First-principles data

DFT-r2SCAN predicts that lithium hexafluorostannate (Li2SnF6) [#162] has a volume of 11 Å³/atom.

DFT-r2SCAN gives Rb2NaHgF6 [I4/m] a volume of 17 Å³/atom.

DFT-r2SCAN predicts that CaAu4InGa2 [#166] has a 5d-projected electron count per Au site in the occupied bands of 9.6, a normalized first moment of the occupied Au 5d projected density of states about E_F of -4.87 eV, a 5s-projected electron count per In site in the occupied bands of 1.4, a normalized first moment of the occupied In 5s projected density of states about E_F of -5.32 eV, a 5p-projected electron count per In site in the occupied bands of 2.1 and a normalized first moment of the occupied In 5p projected density of states about E_F of -3.45 eV.

DFT-r2SCAN gives Cu3AsO4 [#121] a principal EFG component V_zz at the As site of -0.08 ×10²¹ V/m², a quadrupole asymmetry parameter for arsenic of 0.00, an absolute value of eQV_zz/h at the arsenic nucleus of 0.624 MHz, a frequency of the uppermost As NQR line of 0.312 MHz, a principal EFG component V_zz at the O site of 11.8 ×10²¹ V/m² and a quadrupole asymmetry parameter for oxygen of 0.03.

r2SCAN shifted to the HSE06 gap gives Ti3TeO8 [#1] an energy at which direct absorption first reaches 1 per micrometre of 4.83 eV, a calculated optical absorption onset relative to E_g of 0.10 eV, an energy at which direct absorption first reaches 10 per micrometre of 4.90 eV, an absorption coefficient at 589 nm from direct transitions of 0.00 per μm and an ideal solar cell efficiency for a 0.5 μm thick absorber with direct absorption only of 0.0 %.

r2SCAN+rVV10 gives K4HgBi2 [#166] an E_above_hull of 14 meV/atom, an atomization energy per atom of 1.83 eV per atom, a mass per unit volume of 4.05 g/cm^3 and a ΔH_f (incl. SOC) of -0.483 eV per atom.

DFT-r2SCAN predicts that SrNiRhSi2 [#119] has a Sr 4d PDOS at E_F (states/eV/Sr atom) of 0.41, a Ni 3d PDOS at E_F (states/eV/Ni atom) of 0.92, a Rh 4d PDOS at E_F (states/eV/Rh atom) of 0.75 and a Si 3p PDOS at E_F (states/eV/Si atom) of 0.43.

DFT-r2SCAN predicts that YSc2Mg [Immm] has a calculated energy band gap of 0.0 eV.